reaction RhCp(CO)* → Rh(Cp)* + CO* on Rh(100) by harmonic transition-state theory on rev-vdW-DF2 (remark: this method missed its lab check on barriers) → log10 kb (s⁻¹ per site, unit coverages) at 300 °C 11.5
fluorinated rutile SnO2(110) surface with F coverage of 9.3 nm⁻², top Sn atom (originally bonded to 5 O and 1 F) carrying 2 CF3COO (the surface has 2 F fewer), surface area of 1.29 nm² per cell by r²SCAN+rVV10 (remark: a state may be metastable; sensitive to the slab's thickness) → Bader charge on Sn 2.64 e, total Bader charge of the ligands -1.27 e, Δz(Sn), outward positive 0.15 angstrom, minimum Sn-surface bond length 2.07 angstrom, number of surface bonds retained by the Sn atom 5
ordered Hf0.5Zr0.5O2 [Pc, #7], vacant Hf site (Va_Hf), M_tot = 1 μ_B at q = -3, M_tot = 0 μ_B at q = -4 by r2SCAN meta-GGA (remark: one charge is never the lowest (negative U); such values missed their lab check) → lattice relaxation energy in charge state -3, starting from the relaxed structure of charge state -4 0.79 eV, Huang–Rhys factor in charge state -3, starting from the geometry of charge state -4 21, effective phonon energy ħΩ in charge state -3, along the -3/-4 configuration coordinate 29 meV, lattice relaxation energy in charge state -4, starting from the relaxed structure of charge state -3 1.56 eV, Huang–Rhys factor in charge state -4, starting from the geometry of charge state -3 43, effective phonon energy ħΩ in charge state -4, along the -3/-4 configuration coordinate 32 meV
gas-phase dissociation MnCp(CO)2(CNMe)⁻ → MnCp(CO)(CNMe)⁻ + CO, CNMe: methyl isocyanide by ωB97M-V//ωB97X-D3(BJ) (remark: not checked against measurements; the double hybrid and the other functionals disagree; spin-contaminated; the ion is at best metastable; a dipole-bound anion wouldn't show in this basis) → dissociation energy at 0 K 0.63 eV
amorphous In-Ga-Zn oxide (In:Ga:Zn = 1:1:2), O atom (bonded to 1 Ga and 2 Zn; 2.69 Å from the defect) at an O vacancy holding one H (charge -1; as H on metal; the missing O was bonded to 2 Ga and 1 Zn; nearest metals Ga at 1.5 Å, Ga at 1.7 Å, Zn at 2.1 Å, Zn at 3.2 Å and Zn at 3.4 Å) by r2SCAN meta-GGA (remark: not checked against measurements; a learned potential made the glass; metals trap two of the electrons, and in HSE06 such forms are almost never as stable as charge +1; without the cell's charged background, about 0.2 eV higher per unit of positive charge; with the core hole its sign may differ) → ΔEB(O 1s, initial state) with respect to the pristine-film O average -0.73 eV, initial-state O 1s core-level binding energy shift relative to the same atom in the defect-free structure -0.01 eV
gas-phase dissociative ionization e⁻ + Mg(OH)(acac) → Mg(acac) + OH⁺ + 2 e⁻, acac: acetylacetonato by ωB97M-V//ωB97X-D3(BJ) (remark: not checked against measurements) → 0 K thermochemical threshold energy 17.95 eV
fluorine interstitial in the subsurface region of ZrSi2(021) (Si-terminated), c shortest, b longest, 1.6 F atoms per nm², ground-state site no deeper than 2.58 Å by rev-vdW-DF2 (remark: this method missed its lab check on pure metals) → ΔE_abs = E(host + F) + ½ E(H2, gas) − E(host) − E(HF, gas) 1.00 eV, energy relative to the adsorbed state F* 2.43 eV
the reaction Ru(CH3CH(CH2)CH3)F4* → Ru(CH3C(CH2)CH3)F4* + H* on Al/Ru-terminated RuAl(110) by harmonic transition-state theory on rev-vdW-DF2 (remark: this method missed its lab check on barriers) → log10 of the forward rate constant in s⁻¹ at 200 °C 5.9, log10 of the forward rate constant in s⁻¹ at 300 °C 7.1, log10 of the forward rate constant in s⁻¹ at 400 °C 7.9, log10 kb (s⁻¹ per site, unit coverages) at 300 °C 1.6